DFT results

HSE06 ΔSCF on r2SCAN+rVV10 geometries run on hydroxylated monoclinic HfO2(-111), with 2.3 terminal OH and 2.3 bridging OH per nm², C atom (bonded to 3 H and Si; one of 3 alike) of intact adsorbed SiMe3(OMe), coverage 0.76 per nm² (remark: its lab check passed, but had no case like this; at best metastable, as a reacted form is lower) finished: core-level C 1s binding energy (from the vacuum level of the adsorbate-free surface, calibrated to one measured line) = 289.90 eV
PBEsol ΔSCF on r2SCAN+rVV10 geometries run on Ru(0001) with one hcp-bound O atom per four top-layer Ru atoms (2×2 periodicity), C atom (bonded to H, 2 C and Co; one of 9 alike) of intact adsorbed CoCp2, coverage 0.99 × 10¹⁴ cm⁻² (remark: its lab check passed, but had no case like this; the hole is probably overscreened in this small cell) finished: core-level C 1s binding energy (from the Fermi level, calibrated to one measured line) = 285.34 eV
RPBE ΔSCF on r2SCAN+rVV10 geometries run on clean Si-Co-Si trilayer-terminated CoSi₂(111), C atom (bonded to 2 H, C and Al; one of 2 alike) of intact adsorbed AlEt3, coverage 0.91 × 10¹⁴ cm⁻² (remark: its lab check passed, but had no case like this; at best metastable, as a reacted form is lower) finished: core-level C 1s binding energy (from the Fermi level, calibrated to one measured line) = 282.92 eV
PBEsol ΔSCF on r2SCAN+rVV10 geometries run on gaseous bis(1-dimethylamino-2-methyl-2-propoxo)tin (Sn(dmamp)2), C atom (bonded to O and 3 C; one of 2 alike), isolated molecule finished: core-level C 1s binding energy (from the vacuum level, calibrated to one measured line) = 291.26 eV, core-level C 1s binding-energy shift (relative to C bonded to 4 H in gaseous CH4) = 0.42 eV
r2SCAN ΔSCF on r2SCAN+rVV10 geometries run on amorphous SiO₂ surface with OH at an areal density of 4.1 nm⁻², C atom (in C4H11O3Si; bonded to 2 H, O and C; one of 2 alike) of the adsorbed product of the step O-Si(OEt)3* + H2O → O-Si(OH)(OEt)2* + EtOH (earlier: Si(OEt)4 binds at O-H and loses OEt as EtOH), coverage 0.69 × 10¹⁴ cm⁻² (remark: its lab check passed, but had no case like this; one small patch, and a learned potential made the glass; the surface is metastable, as it has a lower form; the product may have lower forms) finished: core-level C 1s binding energy (from the vacuum level of the adsorbate-free surface, calibrated to one measured line) = 292.14 eV
r2SCAN ΔSCF on r2SCAN+rVV10 geometries run on hydroxylated w-ZnO(0001) with a bridging OH coverage of 5.6 nm⁻², C atom (in CH3; bonded to 3 H, and to Zn of the surface) of reacted GaMe3 (split into C2H6Ga (on O) and CH3 (on Zn)), coverage 0.92 × 10¹⁴ cm⁻² (remark: its lab check passed, but had no case like this; the slab has an unscreened polarization field; the slab's own field lowers the top's lines by roughly 0.2 eV against the substrate's; other products may be lower) finished: core-level C 1s binding energy (from the vacuum level of the adsorbate-free surface, calibrated to one measured line) = 286.53 eV
HSE06 ΔSCF on r2SCAN+rVV10 geometries run on clean α-Al₂O₃(0001) slab, C atom (in C3H9Si; bonded to 3 H and Si; C-Si 1.85 Å; one of 2 alike) of the adsorbed product of the step SiMe3Cl → SiMe3* + Cl*, coverage 0.73 × 10¹⁴ cm⁻² (remark: its lab check passed, but had no case like this; the product may have lower forms) finished: core-level C 1s binding energy (from the vacuum level of the adsorbate-free surface, calibrated to one measured line) = 288.35 eV
RPBE ΔSCF on r2SCAN+rVV10 geometries run on bare NiAl(110), C atom (in C4F4; bonded to 2 C, and to Ni and Al of the surface) of reacted hexafluorobutadiene (split into 2 × F (on Al) and C4F4 (on Al and Ni)), coverage 1.08 per nm² (remark: its lab check passed, but had no case like this; other products may be lower) finished: core-level C 1s binding energy (from the Fermi level, calibrated to one measured line) = 284.15 eV
RPBE ΔSCF on r2SCAN+rVV10 geometries run on bare Mo(110), C atom (bonded to 2 H and 2 C; 3.4 Å above the adsorbate-free surface's top heavy atom; one of 3 alike) of intact adsorbed HexSH, coverage 0.89 per nm² (remark: its lab check passed, but had no case like this; at best metastable, as a reacted form is lower) finished: core-level C 1s binding energy (from the Fermi level, calibrated to one measured line) = 284.80 eV
r2SCAN ΔSCF on r2SCAN+rVV10 geometries run on bare amorphous InGaZnO4, C atom (bonded to 3 H and N; one of 8 alike) of intact adsorbed Ti(NMe2)4, coverage 0.86 per nm² (remark: its lab check passed, but had no case like this; one small patch, and a learned potential made the glass; at best metastable, as a reacted form is lower) finished: core-level C 1s binding energy (from the vacuum level of the adsorbate-free surface, calibrated to one measured line) = 291.17 eV
PBEsol ΔSCF on r2SCAN+rVV10 geometries run on bare TiN (100) substrate, C atom (bonded to 2 H and 2 C; one of 2 alike) of intact adsorbed 3-hexyne, coverage 0.86 × 10¹⁴ cm⁻² (remark: its lab check passed, but had no case like this; a bond of the surface opens; the hole is probably overscreened in this small cell) finished: core-level C 1s binding energy (from the Fermi level, calibrated to one measured line) = 285.59 eV
RPBE ΔSCF on r2SCAN+rVV10 geometries run on gaseous tris(N,N'-diisopropylformamidinato)indium (In(iPr-fmd)3), C atom (bonded to H, N and 2 C; one of 6 alike), isolated, in vacuum (remark: its lab check passed, but lacked some of these elements) finished: core-level C 1s binding energy (from the vacuum level, calibrated to one measured line) = 290.79 eV, core-level C 1s binding-energy shift (relative to C bonded to 4 H in gaseous CH4) = -0.05 eV